DFT results

Task: estimate the DFT (r2SCAN) result for Zr6WIr5 (Immm).
Answer: mean Bader charge (Zr) 1.64 e, mean Bader charge (W) -0.95 e and mean Bader charge (Ir) -1.78 e

Task: estimate the DFT (r2SCAN) result for Sc2SbSe (Pnma).
Answer: mean Bader charge (Sc) 1.59 e, mean Bader charge (Sb) -1.77 e and mean Bader charge (Se) -1.40 e

Task: estimate the r²SCAN+rVV10 result for Cd3BeSe4 (P-43m).
Answer: mean Bader charge (Cd) 0.80 e, mean Bader charge (Be) 1.64 e and mean Bader charge (Se) -1.01 e

Q: What does r²SCAN+rVV10 give for Mg3In2S6 (P3m1)?
A: The mean Bader charge (Mg) is 1.68 e, the mean Bader charge (In) is 1.43 e and the mean Bader charge (S) is -1.31 e.

Task: estimate the r²SCAN+U result for BaLa2CrO5 (Immm).
Answer: mean Bader charge (Ba) 1.56 e, mean Bader charge (La) 2.03 e, mean Bader charge (Cr) 1.44 e and mean Bader charge (O) -1.41 e

Q: What does r²SCAN+rVV10 give for C18H12Br2S4 (P2_1/c)?
A: The mean Bader charge (C) is -0.09 e, the mean Bader charge (H) is 0.06 e, the mean Bader charge (S) is 0.27 e and the mean Bader charge (Br) is -0.03 e.

Q: What does DFT (r2SCAN) give for LaYMg2Ni8 (R3m)?
A: The mean Bader charge (La) is 1.12 e, the mean Bader charge (Y) is 1.53 e, the mean Bader charge (Mg) is 1.53 e and the mean Bader charge (Ni) is -0.71 e.

Q: What does r²SCAN+U+rVV10 give for KCu2PdBr8 (P-1)?
A: The mean Bader charge (K) is 0.88 e, the mean Bader charge (Cu) is 0.71 e, the mean Bader charge (Pd) is 0.63 e and the mean Bader charge (Br) is -0.37 e.

Task: estimate the r²SCAN+rVV10 result for SrBiSe3 (P2_12_12_1).
Answer: mean Bader charge (Sr) 1.52 e, mean Bader charge (Bi) 1.11 e and mean Bader charge (Se) -0.88 e

Task: estimate the r²SCAN+rVV10 result for La3As2Te (P-3m1).
Answer: mean Bader charge (La) 1.61 e, mean Bader charge (As) -1.76 e and mean Bader charge (Te) -1.32 e

Q: What does r²SCAN+rVV10 give for CmH2I (R-3m)?
A: The mean Bader charge (Cm) is 1.76 e, the mean Bader charge (H) is -0.60 e and the mean Bader charge (I) is -0.55 e.

Task: estimate the r²SCAN+U result for NaBa2Ni3O6 (C2/m).
Answer: mean Bader charge (Na) 0.86 e, mean Bader charge (Ba) 1.61 e, mean Bader charge (Ni) 0.99 e and mean Bader charge (O) -1.17 e